First-principles data

## V₃Te₂ [I4/mmm]
r²SCAN results
mean atomic volume: 21.0 Å3/atom